Simulation summary

Task: estimate the PBEsol+SOC result for AcAgTeO6 (P312) (remark: doubtful: a missing or small moment may come from starting with too little spin, or none).
Answer: density of states within about 0.2 eV of the Fermi level 0.905 states/eV per atom

Task: estimate the r2SCAN meta-GGA result for the Ag-Au-In compound Ag4AuIn3 (P2/m) (same cell size and shape as Ag4CuIn3).
Answer: density of states within about 0.2 eV of the Fermi level 0.229 states/eV per atom

Q: What does r2SCAN meta-GGA give for ZrRuSi (zirconium ruthenium silicide) (P-62m)?
A: The density of states within about 0.2 eV of the Fermi level is 0.428 states/eV per atom.

Task: estimate the HSE06 hybrid DFT result for the Li-La-Pt-Al compound LiLaPt2Al2 (P-3m1).
Answer: density of states within about 0.2 eV of the Fermi level 0.597 states/eV per atom